First-principles data

amorphous In2O3, O atom (bonded to 4 In at 2.15 to 2.42 Å), defect-free, quenched sample 4
functional: HSE06 on r²SCAN geometries
remark: such values missed their lab check; a learned potential made the glass
C_Q(¹⁷O): -2.37 MHz

amorphous phase of In-Ga-Zn-O with 2:2:1 cation stoichiometry, O atom (bonded to 2 In and 2 Ga at 1.83 to 2.64 Å), non-defective cell, melt-quench realization 6
functional: r²SCAN
remark: such values missed their lab check; a learned potential made the glass; the sign means little, as η is near 1
C_Q(¹⁷O): -3.11 MHz
quadrupolar asymmetry parameter ηQ: 0.99